First-principles data

[r²SCAN] CsMn(CN)3 (Fm-3m), for T = 300 K: median free path (heat carriers) = 8.3 nm, median speed (heat carriers) = 4.3 km/s, median lifetime (heat carriers) = 2.0 ps
[r²SCAN] Ag2TeO5 (Cc): mean on site force constant (Ag) = 196 N/m, mean on site force constant (Te) = 616 N/m, mean on site force constant (O) = 207 N/m
[HSE06 + SOC] Mg3AsN (P4/mbm), positive charge carriers (holes): highest power factor over relaxation time (with a coefficient of at least 100 microvolt per K, 300 K) = 4.8 ×10¹⁰ W/(m K² s), highest power factor over relaxation time (with a coefficient of at least 100 microvolt per K, 600 K) = 18 ×10¹⁰ W/(m K² s)
[r²SCAN + SOC] K2PdH4 (I4/mmm), electrons: highest power factor over relaxation time (300 K) = 10 ×10¹⁰ W/(m K² s), highest power factor over relaxation time (600 K) = 32 ×10¹⁰ W/(m K² s), highest power factor over relaxation time (900 K) = 56 ×10¹⁰ W/(m K² s)